r2SCAN+rVV10 run on tetragonal Rb2CF6 (space group #113) finished: E_ST(h⁺) = 0.96 eV, STH level depth = 2.23 eV
r²SCAN run on rhombohedral PtPb3 (space group #148) finished: total magnetic moment per atom = 0.00 μB/atom
VASP (PBEsol with hybrid band edges) run on 4H-SiC with aluminum doping of 10^18.1 cm⁻³ for a growth temperature of 2000 °C and an anion share of 1 finished: log₁₀(p/cm⁻³) = 15.95, log10 of the number of compensating elementary charges per cm³ = 14.41, chemical potential excess over saturation = -1.48 eV
r²SCAN run on orthorhombic ScMg3 (space group #38) finished: total magnetic moment per atom = 0.00 μB/atom
r2SCAN+rVV10 run on tetragonal Cs2YbCl4 (116) (space group #139) (remark: perhaps lowered by a distortion) finished: surface energy γ = 0.39 J/m^2
the study of a defect (r2SCAN+rVV10, against HSE06's band edges) run on orthorhombic CuI (space group #55), Te_I defect finished: energy of formation of the defect with the Fermi energy at the gap centre, in the growth limit that favours it = 0.01 eV
r²SCAN run on tetragonal AcPdPbBi (space group #129) finished: mass per unit volume = 10.61 g cm⁻³, E_hull (compound itself excluded from the hull) = 136 meV per atom, cohesion energy = 3.84 eV atom⁻¹, DOS at E_F = 0.60 per eV per atom
r²SCAN run on tetragonal LiGdOSe (space group #129) finished: E_f = -2.61 eV atom⁻¹
r²SCAN run on L12 LaPd3 (space group #221), H_i defect finished: binding energy for single-H insertion = 0.09 eV, V(host + one H atom) − V(host) = 4.2 Å³, H-induced change in net cell magnetic moment (one atom added) = 0.00 μ_B
HSE (25% exact exchange in Si, 33% in Ge) defect energies with mass action run on boron-doped silicon grown at 720 °C with a dopant concentration of 10^18 cm⁻³ (remark: an upper limit) finished: log10 of the number of compensating elementary charges per cm³ = 12
VASP (PBEsol with hybrid band edges) run on B-doped SiGe (10% Ge, [B] = 10^18.5 cm⁻³) grown at 900 °C (remark: in holes, at the solubility limit) finished: log10 doping limit (cm⁻³) = 19.35
r2SCAN+rVV10 run on orthorhombic NaInGeO4 (space group #62) finished: mass per unit volume = 5.17 g cm⁻³, E_hull (compound itself excluded from the hull) = -18 meV per atom, cohesion energy = 4.72 eV atom⁻¹